Calculated properties

DFT-LDA gives Co4 Ni1 Pd1 (No. 156) (in the PtCo4Pd lattice) a magnetic moment of 1.30 μB/atom. AM05 gives Co3 Ni1 (No. 187) a magnetic moment of 1.35 μB/atom. TM predicts that Bi1 Gd2 O2 (No. 139) has a magnetic moment of 2.79 μB/atom. rVV10 predicts that Ca2 Cl1 Cr1 O3 (No. 129) has a magnetic moment of 0.43 μB/atom.